With HSE06 hybrid DFT, we obtain for Cd incorporated on the Zn sublattice (Cd(Zn)) (site 1 of 6) in AgZn3InS5 (space group P1, triclinic) (substituted fraction x = 1/12) a substitution energy of 0.42 eV.
Calculations on Ni3Sb (1 0 0) (space group I4/mmm, tetragonal) (d_slab = 7.3 Å) with PET-OMat-S (machine-learned potential) yield a surface energy of 1.63 J m-2.
With r2SCAN meta-GGA, we obtain for K3Ta2FeO9 (space group P-3m1, trigonal) a largest atomic spin magnetic moment of 2.379 μB.
Calculations on a neutral vacancy on the Y sublattice (V(Y)) in LaYAgZn (space group P4mm, tetragonal) (simulation box of 32 atoms) with SOGGA yield a N(E) within ~0.4 eV of EF of 0.923 states/eV per atom.